rhombohedral Ga$_2$AsPO$_6$ (R3m) by HSE06 → calculated smallest direct gap 4.136 eV
monoclinic IrSnTe (P2$_1$/c) by HSE06 → calculated smallest direct gap 1.210 eV, median energy of the optical transitions 3.489 eV
monoclinic Hf$_2$TeSH$_2$Br$_2$ (Pm) by r²SCAN → calculated smallest direct gap 1.994 eV
orthorhombic Cu$_2$ZnSiTe$_2$Se$_2$ (Fmm2), at 8 GPa by HSE06 → calculated smallest direct gap 1.211 eV
cubic Fr$_2$NiF$_6$ (Fm-3m) by BEEF-vdW → calculated smallest direct gap 2.031 eV
rhombohedral Sn$_3$AsO$_4$F$_3$ (R3) by HSEsol → calculated smallest direct gap 4.273 eV
LiBa2CuAs2 (P-6m2) by PBEsol0 → calculated smallest direct gap 1.772 eV
B3 BeS, +1.5% biaxial strain in the (111) plane, other dimensions held by DD-RSH-CAM → calculated smallest direct gap 7.196 eV
CsAuZnSe2 (Cmme) by M06 → calculated smallest direct gap 3.418 eV
CuCNO (P63mc) by HSE06 → calculated smallest direct gap 3.311 eV, median energy of the optical transitions 9.155 eV
monoclinic InAlTeSe$_2$ (Cm) by HSE12s → calculated smallest direct gap 1.056 eV, hole mass (harmonic mean over directions) 0.581 m_e
PbTe (P63/mmc), -2% uniaxial strain along [0001] by HSE06 → calculated smallest direct gap 0.369 eV, median energy of the optical transitions 2.984 eV, energy relative to the unstrained cell 2.195 meV/atom, uniaxial stress, positive in tension -1.004 GPa; vs experiment: unstrained PbTe (rocksalt, Fm-3m): smallest direct gap = 0.32 eV (300 K, direct)
NaAg3ZrSe2S2 (Cmm2) by r²SCAN+SOC → calculated smallest direct gap 2.014 eV
Bi$_2$O$_2$ClBr, atomically thin sheet, -2% biaxial strain in its plane by HSE06 → calculated smallest direct gap 4.322 eV
PCl2 (P-1) by vdW-DF-C09 → calculated smallest direct gap 2.025 eV
monoclinic C$_4$H$_{21}$NO$_6$ (P2$_1$/m), at 1 GPa by r²SCAN+D4 → calculated smallest direct gap 5.308 eV
triclinic C$_{17}$H$_{22}$B$_{10}$ (P-1), at 0.5 GPa by PBE0 → calculated smallest direct gap 3.523 eV
SrTaNO2 (Ima2), -3% biaxial strain in the (001) plane by LAK → calculated smallest direct gap 1.534 eV; vs experiment: unstrained SrTaNO2 (perovskite, I4/mcm): optical gap = 2.1 eV (powder, 298 K, diffuse reflectance onset)
tetragonal CSe$_2$ (P4$_2$/mnm) by B1WC → calculated smallest direct gap 3.429 eV
monoclinic HgSb$_2$SeSCl$_2$ (Cm), +2% biaxial strain in the (100) plane by DD-RSH-CAM → calculated smallest direct gap 2.245 eV
trigonal Sr$_3$Bi$_2$ (P-3m1) by PBEsol → calculated smallest direct gap 0.192 eV
orthorhombic Ga$_4$AlAsSb$_4$ (Imm2) by LDA (remark: doubtful: the gap is so narrow that the bands may be crossed or inverted) → calculated smallest direct gap 0.088 eV
triclinic C$_4$H$_6$O$_2$Te$_2$ (P-1) by LDA → calculated smallest direct gap 1.086 eV
tetragonal Fr$_2$AsOF$_5$ (I4mm), at 3 GPa by B3LYP → calculated smallest direct gap 5.506 eV
rhombohedral Na$_2$Mn$_3$Cl$_8$ (R-3m), spins 120° order by r²SCAN → calculated smallest direct gap 3.446 eV
Mg2Pb5S5Se2 (Cm) by HLE16 → calculated smallest direct gap 1.845 eV
monoclinic BaGeAs$_2$O$_8$ (C2/m) by LC-ωPBE → calculated smallest direct gap 10.75 eV
monoclinic C$_2$N$_2$O$_6$Se$_2$ (C2/c) by r²SCAN+D3(BJ)-ATM → calculated smallest direct gap 3.601 eV
W2Mo2SeTe7 (P3m1), -1% uniaxial strain along [1-100] by r²SCANh → calculated smallest direct gap 1.028 eV
monoclinic C$_7$H$_5$P (Pc), +0.5% uniaxial strain along [010] by r²SCAN (remark: doubtful: the cell may not be fully relaxed) → calculated smallest direct gap 3.535 eV
rhombohedral In$_2$Al$_5$As$_6$Sb (R3m), +1.5% uniaxial strain along [1-100] by HSE06 → calculated smallest direct gap 0.301 eV
orthorhombic SO$_2$ (Aea2) by evGW0@r²SCAN → calculated smallest direct gap 8.177 eV